Calculated properties

Formula & Symmetry & Case & Theory & Remark & Result \\
\hline
monoclinic EuI2 & - & - & HSE06 hybrid DFT & - & net magnetic moment μ 2.3 μ_B/atom \\
MoInO4 & P2_1/c, monoclinic & - & r2SCAN meta-GGA & - & maximum spin magnetic moment on a single atom 0.591 Bohr magnetons \\
Hf5C3Sn2 & C2/m, monoclinic & neutral V_Hf center (site 3 of 3), 30-atom cell, from the pure elements & HSE06 hybrid DFT & doubtful: it includes the strain energy of another functional's geometry & E_form 4.8 eV \\
Ba2HgSb2(100) slab & Cmc2_1, orthorhombic & 7.3 Å film & HSE06 hybrid DFT & - & ionisation energy 4.0 eV \\
Hf2CSi & P63/mmc & - & GGA-PBEsol & - & C33 315.0 GPa; C44 137.8 GPa; Poisson's ratio (Hill) 0.227; polycrystalline longitudinal elastic wave velocity v_l 5.486 km s⁻¹; speed of sound (shear waves, polycrystal) 3.259 km s⁻¹; θ_D from elastic constants 434.2 K \\
Ba2Mg5Ag5 & Pmmm, orthorhombic & - & SevenNet-0 (machine-learned potential) & - & bulk modulus B 41 GPa \\
BaYPt2 & P4/mmm, tetragonal & - & GGA-PBEsol & without LO-TO splitting & highest-frequency Γ mode without LO–TO splitting 178 cm-1 \\
Hf3V3Ag4 & Amm2, orthorhombic & - & HSE06 hybrid DFT & doubtful & V3Ag2–Hf3Ag2 mixing energy (I4/mmm endmembers as reference) 0.622 meV/atom \\